orthorhombic NiCuAg (Cmcm, no. 63) / MACE-MPA-0 (machine-learned potential) / aggregate shear-wave velocity V_S 2.161 km/s / Θ_D (elastic) 302.0 K
monoclinic ordered GeS₀.₂Te₀.₈ (Cm, no. 8), (010) face, 8.1 Å thin film / LDA / electron affinity (EA) 4.3 eV